Relaxed structures from a DFT study of Zn2SnO4 (P4122) with In on 12.5% of the Zn sites (3.1×10²¹ cm⁻³); periodic array of neutral dopants, site beside 4 O, at the undoped r2SCAN lattice

They can include metastable forms, forms that only their symmetry keeps from distorting, and reference structures, such as a clean host or a free molecule. Many lattices were held, and may come from another functional.

A doped cell (1 In, 16 O, 4 Sn and 7 Zn atoms), relaxed in r2SCAN on the undoped crystal's lattice:
28
Lattice="6.133 0 0 0 6.133 0 0 0 8.6148" pbc="T T T"
In 0 1.376 0
Sn 3.066 1.41 0
O 4.557 2.923 0.085
O 4.539 6.126 0.072
Zn 1.547 4.546 1.122
O 3.2 1.57 2.073
O 6.058 1.559 2.143
Sn 4.673 3.084 2.194
O 3.193 4.568 2.237
O 6.055 4.581 2.213
Zn 4.7 6.126 2.213
Zn 1.571 1.565 3.254
O 4.558 3.22 4.251
Sn 3.066 4.715 4.307
Zn 0 4.765 4.307
O 4.571 6.083 4.261
O 1.575 3.22 4.364
O 1.562 6.083 4.353
Zn 4.562 1.565 5.361
Sn 1.46 3.084 6.421
O 0.077 4.581 6.401
O 2.94 4.568 6.377
Zn 1.433 6.126 6.402
O 0.075 1.559 6.472
O 2.933 1.57 6.542
Zn 4.586 4.546 7.492
O 1.576 2.923 8.529
O 1.594 6.126 8.542

A doped cell (InSn4Zn7O16), relaxed in r2SCAN on the undoped crystal's lattice:
{"group": "C2", "cell": {"a": 8.673, "b": 8.673, "c": 8.615, "beta": 90.0}, "sites": [["In", "2a", 0, 0.2541, 0], ["O", "4c", 0.1085, 0.3663, 0.3806], ["O", "4c", 0.1123, 0.6321, 0.1131], ["O", "4c", 0.1228, 0.1329, 0.6193], ["O", "4c", 0.1233, 0.8702, 0.8828], ["O", "4c", 0.1301, 0.8764, 0.3695], ["O", "4c", 0.1336, 0.6105, 0.6309], ["O", "4c", 0.1362, 0.1176, 0.1388], ["O", "4c", 0.1383, 0.3929, 0.86], ["Sn", "4c", 0.1292, 0.6365, 0.8697], ["Sn", "4c", 0.1365, 0.3675, 0.6186], ["Zn", "2b", 0, 0.7452, 0.5], ["Zn", "4c", 0.112, 0.1104, 0.3795], ["Zn", "4c", 0.1123, 0.884, 0.1277], ["Zn", "4c", 0.2461, 0.5009, 0.2511]]}
